formula  case  theory  remark  result
bare Ru(0001)  reaction HfCp2Me2 → C12H15Hf* + H* (by C-H scission; HfCp2Me2 = bis(cyclopentadienyl)dimethylhafnium) at a full inhibitor layer of butanal (bound by butanal → C4H7O* + ½ H2; 3.8 per nm²), less one molecule per cell,, 1.57 nm² cell  optB88-vdW//r2SCAN+rVV10  not checked against measurements; an unconfirmed saddle  transition-state level, with the zero of energy at the separated reactants -0.55 eV; ΔE‡ (from the adsorbed state) 0.52 eV; increase in TS energy caused by the inhibitor, relative to the uninhibited surface, each at its best site 0.42 eV
amorphous HfO2 with 6.7 OH per nm²  reaction O-[C5H10F3Si]* + Hf(NMe2)4 → O-Hf(NMe2)3* + [C5H10F3Si]NMe2 (Hf(NMe2)4 = tetrakis(dimethylamido)hafnium) at a full inhibitor layer of (dimethylamino)dimethyl(3,3,3-trifluoropropyl)silane (bound by SiMe2(C2H4CF3)(NMe2) + H* → SiC5H10F3* + C2H7N; 1.7 per nm²), 1.19 nm² cell  rev-vdW-DF2//r2SCAN+rVV10  not checked against measurements; an unconfirmed saddle; one patch of a glass that a learned potential made; other bonds change too  transition-state level, with the zero of energy at the separated reactants 0.57 eV; ΔE‡ (from the adsorbed state) 1.23 eV
clean copper (110) surface  reaction [C4H9S]* + MoCl5 → Cl* + [C4H9S]MoCl4 at a full inhibitor layer of butanethiol (bound by BuSH → C4H9S* + ½ H2; 5.6 per nm²), less one molecule per cell,, 1.08 nm² cell  r2SCAN+rVV10  not checked against measurements; from a constrained structure, not a true saddle; the top may be a constrained point on the way into the layer  transition-state level, with the zero of energy at the separated reactants -1.32 eV